First-principles data

r2SCAN+SOC predicts that holes in F6Sn2Zn (space group P21/c) has a Seebeck coefficient at 300 K (doping 1e+18 per cm³) of 697 μV/K, a Seebeck coefficient at 300 K (doping 1e+19 per cm³) of 499 μV/K, a Seebeck coefficient at 300 K (doping 1e+20 per cm³) of 304 μV/K and a Seebeck coefficient at 300 K (doping 1e+21 per cm³) of 130 μV/K.